Calculated properties

1. Mn2GeSe4 (Cmmm): PBEsol+DMFT (remark: not the ground state) largest long-lived d-shell local moment in the paramagnetic state 4.344 μB, max. d-shell μ<sub>inst</sub> 4.403 μB
2. Pt<sub>6</sub>MoMg (P4/mmm, No. 123): PBEsol+DMFT largest long-lived d-shell local moment in the paramagnetic state 0.293 μB, max. d-shell μ<sub>inst</sub> 1.817 μB, m*/m<sub>band</sub> 1.088
3. IrRuO<sub>4</sub> (Cmmm, No. 65): PBEsol+DMFT largest long-lived d-shell local moment in the paramagnetic state 0.362 μB, max. d-shell μ<sub>inst</sub> 1.504 μB, m*/m<sub>band</sub> 1.267
4. ZnCo<sub>2</sub>Nb (Fm-3m, No. 225), -1.2% (001) biaxial strain: PBEsol+DMFT largest long-lived d-shell local moment in the paramagnetic state 0.367 μB, max. d-shell μ<sub>inst</sub> 1.730 μB, m*/m<sub>band</sub> 1.640
5. K2VMnF6 (Fm-3m): PBEsol+DMFT largest long-lived d-shell local moment in the paramagnetic state 4.918 μB, max. d-shell μ<sub>inst</sub> 4.926 μB
6. WC-type MoN (P-6m2): PBEsol+DMFT largest long-lived d-shell local moment in the paramagnetic state 0.074 μB, max. d-shell μ<sub>inst</sub> 1.698 μB, m*/m<sub>band</sub> 1.113
7. GaZnNiSr (R3m, No. 160): PBEsol+DMFT largest long-lived d-shell local moment in the paramagnetic state 0.057 μB, max. d-shell μ<sub>inst</sub> 0.914 μB, m*/m<sub>band</sub> 1.116
8. IrRuLaB<sub>2</sub> (I-4m2, No. 119): PBEsol+DMFT largest long-lived d-shell local moment in the paramagnetic state 0.000 μB, max. d-shell μ<sub>inst</sub> 1.480 μB, m*/m<sub>band</sub> 1.032
9. AgPdHf<sub>2</sub> (P4/mmm, No. 123): PBEsol+DMFT largest long-lived d-shell local moment in the paramagnetic state 0.032 μB, max. d-shell μ<sub>inst</sub> 0.837 μB, m*/m<sub>band</sub> 1.005
10. MoV<sub>5</sub>Si<sub>2</sub> (P-4m2, No. 115): PBEsol+DMFT largest long-lived d-shell local moment in the paramagnetic state 0.247 μB, max. d-shell μ<sub>inst</sub> 1.865 μB, m*/m<sub>band</sub> 1.260
11. Al<sub>3</sub>ZnFeMn (I4/mmm, No. 139): PBEsol+DMFT largest long-lived d-shell local moment in the paramagnetic state 1.329 μB, max. d-shell μ<sub>inst</sub> 2.199 μB, m*/m<sub>band</sub> 2.135
12. HfFeF<sub>6</sub> (R-3m, No. 166): PBEsol+DMFT largest long-lived d-shell local moment in the paramagnetic state 3.918 μB, max. d-shell μ<sub>inst</sub> 3.929 μB